Computed values

When the reaction Mo(CO)2(NO)* + H2 → Mo(CO)(NO)(H2)* + CO on methylated amorphous SiO2 (a model of SiOCH), with 2.8 Si-CH3 and 1.4 OH per nm², carrying the product of O-H* + Mo(MeCp)(CO)2(NO) → O-Mo(CO)2(NO)* + MeCpH (1.45 nm² cell) is calculated with ωB97M-V//r2SCAN+rVV10 (remark: not checked against measurements; one patch of a glass that a learned potential made; the slab may have a lower form), the ΔEr for forming the adsorbed products from the non-interacting reactants is 0.85 eV, the reaction energy from the separated reactants to the separated products is 0.94 eV and the energy required to desorb the gaseous product is 0.09 eV.

When the reaction [C2H5O]* + Mo(cht)(CO)3 → [C2H5O]Mo(cht)(CO)2* + CO (Mo(cht)(CO)3 = tricarbonyl(cycloheptatriene)molybdenum) at a full inhibitor layer of ethanol (bound by EtOH → C2H5O* + ½ H2; 6.7 per nm²), less one molecule per cell, on clean (100)-oriented TiN surface (1.78 nm² cell) is calculated with optB88-vdW//r2SCAN+rVV10 (remark: not checked against measurements; a spectator ligand has slipped on or left its metal), the ΔEr for forming the adsorbed products from the non-interacting reactants is 1.17 eV and the reaction energy from the separated reactants to the separated products is 1.70 eV.

We ran optB88-vdW//r2SCAN+rVV10 on the reaction O-H* + HfCpCl3 → O-Hf(C5H5)Cl2* + HCl (HfCpCl3 = trichloro(cyclopentadienyl)hafnium) at a full inhibitor layer of acetylacetone (enol) (bound by Hacac + OH* → C5H7O2* + H2O; 3.3 per nm²), less one molecule per cell, on OH-terminated amorphous HfO2 (6.7 OH nm⁻²) (1.19 nm² cell) (remark: not checked against measurements; one patch of a glass that a learned potential made; the inhibitors move aside, over an unknown barrier) and found that its reaction energy from the separated reactants to the separated products is 0.19 eV.

We ran rev-vdW-DF2//r2SCAN+rVV10 on the reaction Ru(tmm)(CO)3 → C7H5O3Ru* + H* (by C-H scission; Ru(tmm)(CO)3 = tricarbonyl(trimethylenemethane)ruthenium) at a full inhibitor layer of imidazole (bound by imidazole → C3H3N2* + ½ H2; 4.4 per nm²), less one molecule per cell, on bare Ru(0001) (1.57 nm² cell) (remark: not checked against measurements) and found that its ΔEr for forming the adsorbed products from the non-interacting reactants is -0.63 eV.

We ran r2SCAN+rVV10 on the reaction C10H23OSi* + H2 → C10H24OSi + H* at a full inhibitor layer of (dimethylamino)dimethyl(octyl)silane (bound by SiMe2(nOct)(NMe2) + H* → SiC10H23* + C2H7N; 2.7 per nm²) on OH-terminated amorphous Al2O3 (7.2 OH nm⁻²) (1.11 nm² cell) (remark: this method missed its lab check on layers' densities and losses; one patch of a glass that a learned potential made; the slab has a lower form) and found that its ΔEr for forming the adsorbed products from the non-interacting reactants is 1.56 eV, its reaction energy from the separated reactants to the separated products is 2.58 eV and its energy required to desorb the gaseous product is 1.02 eV.

We ran rev-vdW-DF2//r2SCAN+rVV10 on the reaction MoOCl4 → MoOCl3* + Cl* on W(110), with half a layer of O in threefold hollows (2×1) (1.13 nm² cell) (remark: not checked against measurements; a structure isn't fully relaxed) and found that its ΔEr for forming the adsorbed products from the non-interacting reactants is -3.43 eV.

We ran optB88-vdW//r2SCAN+rVV10 on the reaction CoCp(CO)2 → Co(C5H5)(CO)* + CO* (CoCp(CO)2 = dicarbonyl(cyclopentadienyl)cobalt) at a full inhibitor layer of butanethiol (bound by BuSH → C4H9S* + ½ H2; 6.1 per nm²), less one molecule per cell, on Cu(111) (clean surface) (1.48 nm² cell) (remark: not checked against measurements) and found that its ΔEr for forming the adsorbed products from the non-interacting reactants is 1.32 eV.